Calculated properties

pristine platinum (111) surface, one impact of a neutral 6.8 eV Xe atom, incidence angle 30° from the surface normal, impact parameters 0.85 and 1.93 Å to two top-layer Pt atoms, slab at 0 K, depth measured from the topmost host atom, positive inward
functional: r2SCAN molecular dynamics
remark: one trajectory, not a mean
projectile–nearest-atom separation at 1.3 fs: 4.43 Å
projectile–nearest-atom separation at 24 fs: 3.80 Å
projectile–nearest-atom separation at 44.4 fs: 3.27 Å
projectile–nearest-atom separation at 64.9 fs: 2.79 Å
projectile–nearest-atom separation at 86.4 fs: 2.43 Å
projectile–nearest-atom separation at 118.6 fs: 2.17 Å

pristine tungsten (100) surface, one impact of a neutral 15 eV He atom, incidence ⊥ surface, two top-layer W atoms 1.41 and 1.74 Å off the incident axis, slab T = 0 K, depth from the top host atom (+ below, − above)
functional: r2SCAN molecular dynamics
remark: one trajectory, not a mean
projectile–nearest-atom separation at 0.5 fs: 3.52 Å
projectile–nearest-atom separation at 2.9 fs: 2.93 Å
projectile–nearest-atom separation at 5.4 fs: 2.38 Å
projectile–nearest-atom separation at 7.8 fs: 1.90 Å
projectile–nearest-atom separation at 10.5 fs: 1.55 Å
projectile–nearest-atom separation at 13.5 fs: 1.53 Å

bare Si(100)-p(2×2) surface with asymmetric dimers, one impact of a neutral 25 eV Ar atom, incident along the normal, on a line that passes 1.31 Å from Si 0.7 Å below the top and 0.90 Å from Si 1.4 Å below the top, slab at 0 K, depths below the host's highest atom, negative above it
functional: r2SCAN molecular dynamics
remark: one trajectory, not a mean
projectile–nearest-atom separation at 37.3 fs: 1.75 Å
projectile–nearest-atom separation at 63.4 fs: 2.97 Å
projectile–nearest-atom separation at 135 fs: 3.06 Å
projectile–nearest-atom separation at 219 fs: 3.10 Å
projectile–nearest-atom separation at 303 fs: 3.66 Å
projectile–nearest-atom separation at 351 fs: 4.13 Å